Simulation summary

Q: What does PET-OMat-S (machine-learned potential) give for tetragonal CrNNb (P4/nmm) (-1.2% biaxial strain in the (001) plane)?
A: The elastic strain energy is 6.789 meV atom⁻¹ and the average in-plane stress (σxx + σyy)/2 (tensile > 0) is -8.243 GPa.

Q: What does DFT-r2SCAN give for hexagonal silicon(IV) oxide (P6_222) (-2% biaxial strain in the (10-10) plane) (remark: doubtful)?
A: The elastic strain energy is 8.215 meV atom⁻¹.

Q: What does PET-OMat-S (machine-learned potential) give for C15 Cr2Nb (Fd-3m) (+2% biaxial strain in the (111) plane, other dimensions held)?
A: The elastic strain energy is 15.70 meV atom⁻¹ and the average in-plane stress (σxx + σyy)/2 (tensile > 0) is 8.805 GPa.

Task: estimate the PET-OMAD-S (machine-learned potential) result for a sheet of TiZr2S6 (+2.4% uniaxial strain in its plane, at right angles to a shortest lattice vector).
Answer: elastic strain energy 4.430 meV atom⁻¹ and σ2D (uniaxial, tensile positive) 1.606 N/m

Q: What does CHGNet 0.3.0 (machine-learned potential) give for double perovskite La2MgO6Ti (-1.6% uniaxial strain along [100])?
A: The elastic strain energy is 1.547 meV atom⁻¹ and the uniaxial stress (+ tensile, − compressive) is -2.426 GPa.

Task: estimate the PET-OMat-S (machine-learned potential) result for YCrO3 (Pnma) (+3% biaxial strain in the (001) plane, other dimensions held) (remark: not the ground state).
Answer: elastic strain energy 24.70 meV atom⁻¹ and average in-plane stress (σxx + σyy)/2 (tensile > 0) 10.84 GPa

Task: estimate the vdW-DF2 result for wurtzite GaN (P63mc) (+1.5% biaxial strain in the (0001) plane, other dimensions held).
Answer: elastic strain energy 5.792 meV atom⁻¹ and average in-plane stress (σxx + σyy)/2 (tensile > 0) 4.789 GPa

Q: What does DFT-PBEsol give for monoclinic Cd3Hg3S4Se2 (Cm) (-0.8% uniaxial strain along [100])?
A: The elastic strain energy is 0.241 meV atom⁻¹ and the uniaxial stress (+ tensile, − compressive) is -0.358 GPa.

Task: estimate the PET-OMAD-S+D3(BJ) (machine-learned potential) result for trigonal Se (P3221) (-3% uniaxial strain along [1-100]).
Answer: elastic strain energy 2.127 meV atom⁻¹ and uniaxial stress (+ tensile, − compressive) -1.171 GPa

Task: estimate the MACE-MPA-0 (machine-learned potential) result for a sheet of NbOBrI (+1.5% biaxial strain in its plane).
Answer: elastic strain energy 4.657 meV atom⁻¹ and average in-plane stress (tensile positive) 1.317 N/m

Task: estimate the DFT-PBE result for an atomically thin sheet of molybdic anhydride (+1% biaxial strain in its plane).
Answer: elastic strain energy 1.014 meV atom⁻¹ and average in-plane stress (tensile positive) 1.231 N/m

Q: What does PET-MAD-S 1.6 (machine-learned potential) give for Pt2Mo-type MoNi2 (Immm) (-1% biaxial strain in the (001) plane)?
A: The elastic strain energy is 3.464 meV atom⁻¹ and the average in-plane stress (σxx + σyy)/2 (tensile > 0) is -4.583 GPa.